Calculated properties

LiMg2Ga (Fm-3m), spin-orbit: if heavy by phonons alone in r²SCAN, at 300 K => intrinsic (phonon-limited) resistivity ρ at 300 K 26.31 micro-ohm cm, electron mean free path λ at 300 K (r2SCAN, with any SOC correction) 10.7 nm
hexagonal Ti5Si3 (P63/mcm, hexagonal), spin-orbit: if heavy by phonons alone in r²SCAN, at 300 K => intrinsic (phonon-limited) resistivity ρ at 300 K 46.14 micro-ohm cm, electron mean free path at 300 K 4.8 nm [experimental value: resistivity = 55 μΩ cm (298 K)]